compound & symmetry & functional & result & expt. \\
\hline
NbP & I41md & r²SCAN & D_calc 6.44 g/cc; E_compound − E_competing phases -167 meV per atom; cohesive energy 6.01 eV atom⁻¹; electronic density of states at the Fermi level N(EF) 0.05 per eV per atom & density = 6.5 g/cm³ (tetragonal, 298 K) \\
scheelite-type hafnium germanate & - & fully quasi-harmonic phonons in HSE06 (with r²SCAN's k-mesh correction) & full-QHA orientation-averaged linear expansion coefficient αL at 300 K with the HSE06 hybrid functional 4.8 10⁻⁶/K & - \\